compound; symmetry; functional; result
K3ReO2(CN)4; P-1; r²SCAN; highest polar LO phonon frequency 2167 cm⁻¹
Sc6WO12; R-3; r²SCAN; "thermal-expansion term (dE_g/dT)_TE at room temperature -0.01 meV/K; zero-point lattice expansion (ZPLE) contribution to the band gap ZPR -4 meV; ΔEg(300 K) from thermal expansion (incl. zero-point) -5 meV"
Rb2P3; Fmmm; HSE; "electronic contribution to the dielectric constant 4.39; refractive index 2.10; double refraction 0.314; sub-bandgap reflectance 0.125; electronic contribution to the polarizability 19.7 Å³ per formula unit"
Cu2CdSiTe2Se2; Fmm2; r²SCAN; Eg at room temperature (r2SCAN+rVV10) 0.49 eV